First-principles data

transition-state theory on RPBE predicts that a single Co adatom at a B-type step on Co(0001) (remark: the same calculation in r2SCAN+rVV10 missed its lab check on barriers) has a rate constant k(25 °C) per path for descent of the step by hopping of 0.50 s⁻¹, a rate constant k(100 °C) per path for descent of the step by hopping of 190 s⁻¹, a rate constant k(250 °C) per path for descent of the step by hopping of 160000 s⁻¹ and a rate constant k(400 °C) per path for descent of the step by hopping of 6.7e+06 s⁻¹. scalar-relativistic LDA gives the rhodium–bismuth neutral-atom pair in isolation (lowest electronic state found, relative to the separate atoms) (remark: not checked against measurements) an interaction potential at an internuclear distance of 0.4 Å of 8291.8 eV, an interaction potential at an internuclear distance of 0.45 Å of 5795.9 eV, an interaction potential at an internuclear distance of 0.5 Å of 4184.3 eV, an interaction potential at an internuclear distance of 0.6 Å of 2338.1 eV, an interaction potential at an internuclear distance of 0.7 Å of 1353.6 eV and an interaction potential at an internuclear distance of 0.8 Å of 801.6 eV. DLPNO-CCSD(T)/CBS//B3LYP-D4 plus ωB97M-V/SMD solvation gives the HCl-induced splitting of the Si–N bond in a water-solvated silicon nitride cluster (Si(OH)3-NHSiH3) (3 further explicit waters, etchant at 1 mol/L, its parts already together, associative path) (remark: this method missed its lab check; ωB97M-V's Si-N barriers are far below those from measured etch rates) a Gibbs energy of activation at 25 °C taken as the largest increase from the reactants or any preceding minimum of 46.2 kJ/mol and a log₁₀(k_TST/s⁻¹) per bond (25 °C, [preassociated etchant] = 1 M) of 4.7. DD-PBE0 on HSE06 geometries predicts that interstitial F in α-quartz SiO2 (P3221) (charge 0, spin 1/2, about C1 symmetry, nucleus: Si with 4 O at 1.59 to 1.62 Å, 3.63 Å from the atom with the most spin) (remark: the isotropic part lacks core polarization) has a ²⁹Si Fermi contact term of -6.38 MHz and a ²⁹Si anisotropic hyperfine parameter b (with A∥ = a + 2b) of -1.26 MHz. transition-state theory on r2SCAN+rVV10 gives one HF molecule in Si32P4O74 model of phosphosilicate glass with one phosphorus atom per eight silicon atoms (remark: not checked against measurements; the glass is a bond-switching model; may hold only below about 10^-1 Pa; uncertain by an order of magnitude or more; a real film may be far more permeable; in some cells a lower path may be missing) a log10 P (P in mol m⁻¹ s⁻¹ Pa⁻¹, dilute gas, 25 °C, median of 5 cells) of -13.8. r2SCAN (VASP) gives B on Ga's site at the intrinsic stacking fault on (111) in GaAs (F-43m) (charge 0, relative to its site in the bulk) (remark: not checked against measurements) a site energy at 0.4 Å from the fault center toward the cation face (hexagonal stacking) of 0.041 eV, an E_site (hexagonal stacking, 2.9 Å from the fault midplane toward the anion face) of 0.057 eV, a site energy at 3.7 Å from the fault center toward the cation face (cubic stacking) of -0.007 eV and a site energy at 10.2 Å from the fault center toward the cation face (cubic stacking) of 0.000 eV. ωB97M-V//r2SCAN+rVV10 predicts that the etch step HBr(g) → Br (on 1 Ti) + H (on 1 O) (HBr splitting its H-Br bond, starting over Ti and O) on hydroxylated anatase TiO2(001), with 4.7 terminal OH per nm² (1.28 nm² cell) (remark: not checked against measurements) has a ΔE_ads before reaction (negative if bound) of -0.28 eV and a reaction energy referenced to the separated reactants of -0.49 eV. r2SCAN with semicore states predicts that an In atom (bonded to 5 O at 2.03 to 2.42 Å) in low-density a-InGaZnO4 model with ρ = 5.24 g·cm⁻³ (defect-free, quenched sample 2) (remark: such values missed their lab check, which had only other elements; a learned potential made the glass) has a ¹¹⁵In quadrupolar coupling constant C_Q of -348 MHz. RPBE//rev-vdW-DF2 predicts that atomic C adsorbed on Al/Ir-terminated IrAl(110) (remark: the same calculation in rev-vdW-DF2 missed its lab check) has a formation energy w.r.t. CH4(g) + H2(g) of 2.87 eV. ωB97M-V//ωB97X-D3(BJ) gives the gas-phase dissociative ionization e⁻ + AlMePh → AlMe + Ph⁺ + 2 e⁻ (remark: not checked against measurements) a thermochemical onset at 0 K of 10.28 eV. RPBE on r2SCAN+rVV10 geometries gives single Ga atom on free-standing ML 1H-MoS2 with an in-plane S divacancy, both vacancies in the top face at adjacent sites (remark: not checked against measurements) an energy barrier for penetration through the sheet from above, measured from the landing site of 3.88 eV and a through-sheet diffusion barrier from below, starting at the landing site of 3.70 eV. r2SCAN-D4//ωB97X-D3(BJ) gives the gas-phase ion-pair formation e⁻ + FeCp(SiH3)(CO) → FeCp(CO)⁺ + SiH3⁻ + e⁻ (remark: not checked against measurements; a ground state's spin is unsure) a thermochemical onset at 0 K of 8.25 eV. LAK on r2SCAN geometries predicts that an O atom (bonded to 1 In and 2 Ga at 1.84 to 2.35 Å) in In-Ga-Zn oxide (amorphous, 1:3:2 metal atomic ratio) (defect-free, quenched sample 7) (remark: such values missed their lab check; a learned potential made the glass) has a ¹⁷O quadrupole coupling constant (C_Q) of 5.71 MHz. scalar-relativistic PBE0 predicts that the copper–iodine neutral-atom pair in isolation (lowest electronic state found, relative to the separate atoms) (remark: not checked against measurements) has an interaction potential at an internuclear distance of 0.3 Å of 9351.4 eV, an interaction potential at an internuclear distance of 0.35 Å of 6281.9 eV, an interaction potential at an internuclear distance of 0.4 Å of 4417.4 eV, an interaction potential at an internuclear distance of 0.45 Å of 3136.4 eV, an interaction potential at an internuclear distance of 0.5 Å of 2233.6 eV and an interaction potential at an internuclear distance of 0.6 Å of 1216.3 eV. DLPNO-CCSD(T)/CBS//B3LYP-D4 plus ωB97M-V/SMD solvation with no outer waters and a literature proton hydration energy gives the aqueous equilibrium [AlF3(H2O)3] ⇌ [AlF3(OH)]⁻ + 2 H2O + H⁺ (remark: the same calculation in ωB97M-V/SMD missed its lab check; the method's mean absolute error on like measurements is 4.4 log units) a pK_a at 25 °C of -0.2. PBE0-D3(BJ) on r2SCAN+rVV10 geometries gives the reaction Si-C + CH3OH → Si-OCH3 + H-C of one molecule with one Si-C bond in hydrogenated amorphous silicon carbonitride (SiCN:H) with 39% H (modelled as Si36N22C28H54) (at one 1.9 Å bond picked as typical, with the attacked Si bonded to 1 N and 3 C, and the leaving C to 1 H and 3 Si at angles of 104°, 110° and 121° to the bond) (remark: barely checked against measurements; the glass is a bond-switching model; probably about 0.2 eV too low, to judge by coupled cluster on molecules) a transition-state energy relative to the gas-phase molecule and pristine glass of 2.70 eV and a transition-state energy above the molecule's lowest state beside the bond of 3.23 eV.